Computed values

Calculations on Cl adsorbed at the Si termination of MnP-type RhSi(011) (b < a < c axis convention) in the presence of 10.1 pre-adsorbed F per nm² (lateral cell area: 1.58 nm²) with rev-vdW-DF2 (remark: the surface itself rearranges; an adsorbed state may be short-lived; the layer has a lower arrangement that the search missed; may include a further rebuilding of the surface) yield a minimum adsorbate–surface Cl–Si distance of 2.29 Å and a minimum adsorbate–surface Cl–Rh distance of 2.51 Å.